Computed values

hydroxylated α-Al2O3(0001), with 15.3 bridging OH per nm², reaction O-H* + HfI4 → O-HfI3* + HI (first ligand exchange), 1.37 nm² cell; rev-vdW-DF2//r²SCAN+rVV10 (remark: not checked against measurements; a more strongly bound state lies off this path); adsorption energy before reaction, E(adsorbed) − E(separated): -1.99 eV